trigonal Sr₃ScV₂O₉ [P3̄m1] was studied in r²SCAN+U, where its Pugh's ratio B/G equals 1.77, its speed of longitudinal sound waves equals 7.72 km s⁻¹, its speed of sound (transverse waves) equals 4.39 km s⁻¹, its average sound velocity equals 4.88 km s⁻¹, its characteristic Debye temperature Θ equals 635 K and its minimum lattice thermal conductivity κ_min equals 1.8 W/(m K).